We ran r2SCAN on a neutral interstitial B atom (B_i) in Ta3Ba2NaO9 (space group P-3m1, trigonal) (30-atom simulation cell) and found that its density of states within about 0.4 eV of the Fermi level is 0.184 states/eV per atom.
When a neutral Sc-on-Ba antisite defect (Sc_Ba) (site 2 of 2) in Bi2ScBa3O9 (space group P-3m1, trigonal) (30-atom simulation cell) is calculated with MS-PBEl, the density of states within about 0.4 eV of the Fermi level is 0.057 states/eV per atom.
When AuZr2C (space group P2_1/m, monoclinic) is calculated with PBEsol, the density of states within about 0.4 eV of the Fermi level is 0.593 states/eV per atom.
When ScTiAg4 (space group P4/mmm) is calculated with LDA, the density of states within about 0.4 eV of the Fermi level is 0.580 states/eV per atom, the spin polarisation near the Fermi level is 7.88 % and the largest spin moment on one atom is 0.337 μB.
When a neutral Al vacancy in YbAl2Si2 (space group P-3m1) (30-atom cell) is calculated with PBEsol (remark: doubtful: the average over energy may be far from the value at the Fermi level itself, and can even change the other way), the density of states within about 0.4 eV of the Fermi level is 2.437 states/eV per atom.
We ran rMS-RPBEl on Si substituting for Sb in Hf4C2SbTe (space group P-6m2) (1 in 4) and found that its density of states within about 0.4 eV of the Fermi level is 0.331 states/eV per atom.
We ran r²SCAN+rVV10 on Mn substituting for Ru in YRu2Ga2B (space group P4/mmm) (1 in 8) and found that its density of states within about 0.4 eV of the Fermi level is 0.406 states/eV per atom.
We ran HSE06 on Y4Pd3Cu (space group Pmm2) and found that its density of states within about 0.4 eV of the Fermi level is 0.541 states/eV per atom.
We ran PBEsol on Ga substituting for Al in Mg3Zn8Al (space group R3m) (1 in 4) (remark: doubtful) and found that its density of states within about 0.4 eV of the Fermi level is 0.271 states/eV per atom.
We ran rSCAN on Mg3Zr (space group P63/mmc) and found that its density of states within about 0.4 eV of the Fermi level is 0.599 states/eV per atom.
When a neutral Hf-on-Pd antisite defect (Hf_Pd) (site 2 of 4) in BiPd9Hf2 (space group P4/mmm, tetragonal) (24-atom simulation cell) is calculated with HSE06, the density of states within about 0.4 eV of the Fermi level is 0.502 states/eV per atom.
When a neutral Br-on-Mo antisite in Mo3S3Br (space group R-3) (28-atom cell) is calculated with MS0, the density of states within about 0.4 eV of the Fermi level is 0.416 states/eV per atom.
When a neutral Ba vacancy defect (Vac_Ba) (16-fold site) in In7Au2Ba3 (space group C2/m, monoclinic) (36-atom simulation cell) is calculated with HSE06, the density of states within about 0.4 eV of the Fermi level is 0.412 states/eV per atom.
When Pt12Si3Ge (space group P-42m) is calculated with HSE06, the density of states within about 0.4 eV of the Fermi level is 0.241 states/eV per atom.
When a neutral native Ag interstitial (Ag_i) in ZnAgCaSi2 (space group I-4m2, tetragonal) (25-atom simulation cell) is calculated with LDA, the density of states within about 0.4 eV of the Fermi level is 0.185 states/eV per atom.
When AlLa2Mg (space group P4/mmm, tetragonal) is calculated with PBEsol, the density of states within about 0.4 eV of the Fermi level is 0.839 states/eV per atom.
We ran LDA (VWN) on Ni7V (space group Fm-3m, cubic) and found that its density of states within about 0.4 eV of the Fermi level is 1.505 states/eV per atom, its spin polarisation near the Fermi level is -11.19 % and its largest spin moment on one atom is 0.364 μB.
When SnIn4Mg7 (space group P-3m1, trigonal) is calculated with mBEEF, the density of states within about 0.4 eV of the Fermi level is 0.327 states/eV per atom.
When a neutral Si vacancy defect (Vac_Si) (4-fold site) in AlYSi2 (space group P-3m1, trigonal) (32-atom simulation cell) is calculated with r2SCAN, the density of states within about 0.4 eV of the Fermi level is 0.302 states/eV per atom.
When S-site F (F_S) in NbS (space group P-3m1, trigonal) (1 of 18 replaced) is calculated with HSE06, the density of states within about 0.4 eV of the Fermi level is 0.469 states/eV per atom.
We ran HSE06 on Cu-site Rh (Rh_Cu) in CuPt7 (space group Fm-3m, cubic) (1 of 4 replaced) (remark: doubtful) and found that its density of states within about 0.4 eV of the Fermi level is 0.981 states/eV per atom.
We ran r2SCAN on Mn-site Cr (Cr_Mn) in CoFeMnV (space group F-43m, cubic) (1 of 8 replaced) (remark: doubtful) and found that its density of states within about 0.4 eV of the Fermi level is 0.356 states/eV per atom, its spin polarisation near the Fermi level is 34.47 %, its net spin moment of the cell is 38.73 μB and its largest spin moment on one atom is 3.110 μB.
We ran PBEsol on a neutral Cu-on-Y antisite defect (Cu_Y) in ZnCuY2As2O2 (space group P-4m2, tetragonal) (32-atom simulation cell) and found that its density of states within about 0.4 eV of the Fermi level is 0.324 states/eV per atom.
When Ga2In5Te5Se2 (space group P1, triclinic) is calculated with SOGGA, the density of states within about 0.4 eV of the Fermi level is 0.412 states/eV per atom.
We ran PBEsol on Ge-site Al (Al_Ge) (4-fold site) in Ir4ScSr2Ge3 (space group P-4m2, tetragonal) (1 of 12 replaced) and found that its density of states within about 0.4 eV of the Fermi level is 0.413 states/eV per atom.
We ran PBEsol on Li substituting for Si in Zr2Si (space group I4/mcm) (1 in 8) and found that its density of states within about 0.4 eV of the Fermi level is 0.744 states/eV per atom.
When Ti-site Zr (Zr_Ti) in Co2IrTi (space group P4/mmm, tetragonal) (1 of 8 replaced) is calculated with LDA, the density of states within about 0.4 eV of the Fermi level is 1.244 states/eV per atom.
We ran PBEsol on Ni6PtPdMn4 (space group C2/m, monoclinic) (remark: doubtful: it relaxed to a cell whose proportions differ from the given one's by over 8%) and found that its density of states within about 0.4 eV of the Fermi level is 0.995 states/eV per atom, its spin polarisation near the Fermi level is 31.77 %, its largest spin moment on one atom is 3.300 μB and its energy of mixing from Mn2PtNi3 and Mn2PdNi3 in the Cmmm structure is -1.958 meV/atom.
We ran r2SCAN on a neutral Ta vacancy defect (Va_Ta) (site 2 of 3) in VNbTa4N6 (space group P-6, hexagonal) (36-atom simulation cell) and found that its density of states within about 0.4 eV of the Fermi level is 0.230 states/eV per atom.
We ran r²SCAN+SOC on a neutral La vacancy (6-fold site) in La3CuN3 (space group P4/mmm) (28-atom cell) and found that its density of states within about 0.4 eV of the Fermi level is 0.159 states/eV per atom.
We ran PBEsol on a neutral Pd vacancy (site 4 of 4) in Zr2Pd9Cu (space group P4/mmm) (24-atom cell) and found that its density of states within about 0.4 eV of the Fermi level is 0.609 states/eV per atom.
We ran LDA on Ru-site Mg (Mg_Ru) in CsCl-type RuTi (1 of 16 replaced) and found that its density of states within about 0.4 eV of the Fermi level is 0.382 states/eV per atom.